Q: What does r2SCAN give for Ga incorporated on the Zn sublattice (Ga_Zn) in VZn3 in Pm-3m, No. 221 (on 1 of 24 sublattice sites)?
A: The DOS near E_F (about ±0.4 eV) is 0.452 states/eV per atom.

Task: estimate the r2SCAN+rVV10 result for a neutral Nb-on-Zr antisite defect (Nb_Zr) (site 2 of 2) in Zr3NbC4 in R-3m, No. 166 (supercell size: 32 atoms).
Answer: DOS near E_F (about ±0.4 eV) 0.238 states/eV per atom

Task: estimate the r2SCAN result for YCo2B2 in I4/mmm, No. 139.
Answer: DOS near E_F (about ±0.4 eV) 0.345 states/eV per atom

Task: estimate the optB88-vdW result for P incorporated on the S sublattice (P_S) in 1T-TaS2 in P-3m1, No. 164 (on 1 of 18 sublattice sites).
Answer: DOS near E_F (about ±0.4 eV) 0.435 states/eV per atom

Q: What does r2SCAN give for Au substituting for Pd in kotulskite (PdTe) in P63/mmc (1 in 16)?
A: The DOS near E_F (about ±0.4 eV) is 0.500 states/eV per atom.

Task: estimate the r2SCAN result for Pt incorporated on the Ni sublattice (Pt_Ni) (next to 2 Au, 6 In and 2 Ni) in NiAuIn2 in C2/m, No. 12 (dopant: Pt, 11.1%).
Answer: DOS near E_F (about ±0.4 eV) 0.382 states/eV per atom

Q: What does PBEsol give for a neutral Mg monovacancy (V_Mg) in MgW in Cmmm, No. 65 (-1.5% biaxial strain in the (001) plane, 36-atom supercell)?
A: The DOS near E_F (about ±0.4 eV) is 0.628 states/eV per atom.

Task: estimate the r2SCAN+D3(BJ)-ATM result for LaTe in I4/mmm, No. 139.
Answer: DOS near E_F (about ±0.4 eV) 0.645 states/eV per atom

Task: estimate the MS2 result for Hf incorporated on the Nb sublattice (Hf_Nb) (next to 6 C) in Nb2W3C2N3 in P3m1, No. 156 (dopant: Hf, 25%).
Answer: DOS near E_F (about ±0.4 eV) 0.271 states/eV per atom

Q: What does r2SCAN give for N incorporated on the C sublattice (N_C) (next to 1 Si) in Sn2Si3C2Ge3 in P1, No. 1 (on 1 of 6 sublattice sites)?
A: The DOS near E_F (about ±0.4 eV) is 0.122 states/eV per atom.

Task: estimate the PBEsol result for Sn incorporated on the Cr sublattice (Sn_Cr) (site 1 of 2) in ZrTi2Cr2N5 in R3m, No. 160 (on 1 of 8 sublattice sites).
Answer: DOS near E_F (about ±0.4 eV) 0.369 states/eV per atom, spin polarization near the Fermi level 1.71 %, total spin moment per cell 15.9 μB and highest spin moment of any atom 2.211 μB

Task: estimate the vdW-DF result for Ta incorporated on the Mo sublattice (Ta_Mo) in Mo3CP2 in R32, No. 155 (dopant: Ta, 16.7%).
Answer: DOS near E_F (about ±0.4 eV) 0.384 states/eV per atom

Task: estimate the PBE result for Sr2HfRuO6 in P4/mmm, No. 123.
Answer: DOS near E_F (about ±0.4 eV) 0.271 states/eV per atom, spin polarization near the Fermi level -46.16 % and highest spin moment of any atom 1.393 μB

Task: estimate the PBEsol result for a neutral Mg-on-Sb antisite defect (Mg_Sb) in Mg6GaSb in Pmm2, No. 25 (supercell size: 32 atoms).
Answer: DOS near E_F (about ±0.4 eV) 0.451 states/eV per atom

Task: estimate the LDA result for CuGaS2 in Cm, No. 8 (-1% biaxial strain in the (10-10) plane).
Answer: DOS near E_F (about ±0.4 eV) 0.161 states/eV per atom

Task: estimate the PBE+D3(BJ) result for TaSSe in P6_3mc, No. 186 (remark: doubtful).
Answer: DOS near E_F (about ±0.4 eV) 0.628 states/eV per atom